Crystal; Case; Functional; Remark; Shortest Al–N bond length [Å]; Distance from Al to its farthest bonded N neighbor [Å]; Length of the Al-C bond to the adsorbed species [Å]
AlN(0001) with 0.75 F per top-layer Al atom; "surface Al atom (bonded to 3 N, and to C of the adsorbate; 1.7 Å below the adsorbate-free surface's top heavy atom) beside intact adsorbed AlMe2Cl, adsorbed at a surface density of 1.00 × 10¹⁴ per cm²"; r2SCAN+rVV10; "the slab has an unscreened polarization field; at best metastable, as a reacted form is lower; a bond of the surface opens"; 1.88; 1.92; 2.10